DFT results

According to r²SCAN, Sc4B (Cmcm) has a volume of 20.7 Å^3/atom.
At the r2SCAN+U level, the NiTeO4 (010) surface (P21/c) shows a surface energy per unit area of 1.16 J/m².
At the r2SCAN+rVV10 level, Rh3SbTe5 (P2/m) shows a formation energy of -0.49 eV/atom.
At the r²SCAN level, lithiated spinel LiTiO2 shows a net spin moment of 0.00 μB/atom.
According to r²SCAN, YbVO2 (Fd-3m) has a maximum local magnetic moment of 2.08 μ_B, a spontaneous magnetization of 0.00 T and a min(E_non-FM) − E_FM of -127.2 meV per magnetic atom.
According to r²SCAN, Ba2PdHfO6 (Fm-3m) has a formation energy of -2.65 eV/atom.
At the PET-MAD level, Be4AlO4N (R-3m) (temperature: 2400) shows a maximum minus minimum axial CTE (300–2400 K, uMLIP MD) of 4.4 ppm/°C.
According to HSE06, with r2SCAN's spin-orbit correction, chalcopyrite CdSiAs2 (light: sun, lifetime: 1, gap: HSE06, bands: semilocal) has a calculated bandgap of the PV cell absorber of 1.47 eV. Experiment gives CdSiAs2 (I-42d) a band gap of 1.55 eV (chalcopyrite, at Γ).
According to PBEsol+DMFT at 600 K with a fixed double counting, Nb8Co4C9 (C2/m) (double counting: fixed, bands: pbesol, kelvin: 600) has a magnetic-ion PDOS normalized to the total DOS at the poorer DMFT gap edge (0 when the gap is absent or determined by a wide band) of 0.00 %.
According to the RPA on the bulk modulus (on r2SCAN's orbitals), BiPtRhIrO6 (P2/m) has a B_0 (RPA) of 214 GPa.
According to r²SCAN, ThScAu2InSn (P-4m2) has a shear modulus of 42 GPa and a Young's modulus of 110 GPa.
According to HSE06+D3, Ti2OSe2 (P63/m) (remark: the magnetic order is undecided) has a maximum local magnetic moment of 0.68 μ_B and a spontaneous magnetization of 0.00 T.